* α-SnO (space group P4/nmm), neutral O vacancy, 32-atom cell, O-rich: PBE+D3 formation enthalpy 3.64 eV
* AlNbO4 (space group Cmmm), (010) surface, 9.7 Å film: HSE06@PBE EA 4.75 eV
* (11-20)-oriented MgCdZnO3 surface (space group P3m1, no. 156), 5.0 Å thick film: HSE06@PBE EA 3.95 eV
* Bi, (11-20)-oriented film, thickness ≈ 12 Å, Sn substituted for the outermost Bi: GGA-PBEsol workfunction 4.02 eV
* (11-20)-oriented PtNiSi surface (space group P3m1, no. 156), 3.9 Å thick film: GGA-PBE mean nearest-neighbour distance 2.288 angstrom, height difference between the highest and lowest nuclei in the film 2.413 angstrom, shortest interatomic contact 2.262 angstrom
* FeCo2Ni3 (space group P4mm), (110) surface, 5.2 Å film: GGA-PBEsol net spin moment 1.42 μ_B/atom
* Pt3CuAl4 (space group R3, no. 146), Au on the Cu site, 1 of 4 replaced: r²SCAN energy of substitution -0.08 eV
* (010)-oriented Sn3SeTe2 surface (space group C2/m, no. 12), 13.1 Å thick film: r²SCAN surface formation energy 0.20 J m-2
* (001)-oriented PtPdZn2 surface (space group Cmcm, no. 63), 4.0 Å thick film: GGA-PBE (remark: doubtful) density of electronic states g(E) within roughly 0.2 eV on either side of the Fermi level 0.340 states/eV per atom
* In3Ga3Sb2As4 (space group Cm, no. 8): optB88-vdW (remark: doubtful: it includes the strain energy of another functional's geometry) ΔH_mix relative to InGaSb2 (R3m) and InGaAs2 (R3m) 13.46 meV per atom
* ScInAl2N4 (space group P3m1), (11-20) surface, 8.3 Å film: B3LYP IP 5.53 eV
* (110)-oriented ordered In0.5Ga0.5P surface (space group Pmn21, no. 31), 3.6 Å thick film: GGA-PBEsol mean nearest-neighbour distance 2.316 angstrom, height difference between the highest and lowest nuclei in the film 3.334 angstrom, shortest interatomic contact 2.200 angstrom